DFT results

WSi$_2$ (tungsten silicide) in P6$_4$22, on the lattice of TaSi2; PET-OMat-S (machine-learned potential); bulk modulus 150 GPa; vs experiment: unstrained WSi2 (I4/mmm): bulk modulus 222 GPa
Cr2HfCN2 in I4/mmm; AM05 (remark: not the ground state); magnetic moment 0.8 μB per atom
Ta$_3$S$_4$ in C2/m, -2% uniaxial strain along [100]; GGA-PBE; volume 17 Å³ per atom
I$_2$O$_5$ (iodic anhydride) in P2$_1$/c, +1.5% biaxial strain in the (010) plane; r²SCAN; energy relative to the unstrained cell 1.091 meV/atom; mean in-plane stress, positive in tension 0.739 GPa
PbSi$_3$C$_3$Sn in P3m1, -3% uniaxial strain along [11-20]; rev-vdW-DF2 (remark: doubtful: the cells may differ in a second way, such as a distortion that only some of them made, so their differences needn't come from the stated change); volume 15 Å³ per atom
tetragonal barium metatitanate in P4mm; optB86b-vdW (remark: doubtful); hole mass (harmonic mean over directions) 1.235 m_e
CdHgSTe in P3m1, +2% biaxial strain in the (0001) plane, other dimensions held; GGA-PBEsol (remark: without LO-TO splitting); highest zone-center phonon 245 cm⁻¹
Ag$_7$CuNi$_4$Sn$_4$ in Pm, +1% biaxial strain in the (010) plane; GGA-PBE; longest distance from Ag to its first shell of neighbours 3.224 Å; strain normal to the (010) plane -1.040 %